Computed values

Crystal; Symmetry; System; Theory; Remark; DOS within ~0.4 eV of EF [states/eV per atom]
TiNbCAs; P-3m1; -; HSE; -; 0.209
Ca3InO; Pm-3m, #221; substitutional Cd on the Ca site (CdCa), 1 in 21; HSE; -; 0.322
ZrCu2Ga; Fm-3m; Si substituting for Ga, 1 in 8; r2SCAN+D3(BJ)-ATM; -; 0.288
Sn3Ge3Si; P1, #1; neutral antisite Ge on the Sn sublattice (GeSn) (site 1 of 6), 42-atom cell; GGA-PBEsol; doubtful; 0.114